Simulation summary

La8Pt5AuPb2 (Fmm2); r²SCAN; mean interatomic distance between platinum and its 9 nearest neighbouring atoms 3.171 angstrom